Calculated properties

PBEsol on HSE06 geometries predicts that N on the O site adjacent to N on the O site in rutile SnO₂ in P4₂/mnm, #136 (charge 0, spin 1, about C2h symmetry, nucleus: Sn with 6 O at 2.04 to 2.07 Å, 4.71 Å from the atom with the most spin, mean of 2 alike) (remark: the isotropic part lacks core polarization) has an isotropic component of the tin-119 hyperfine tensor of 17.1 MHz and an anisotropic part (A∥ − a)/2 of the ¹¹⁹Sn hyperfine interaction of 0.28 MHz.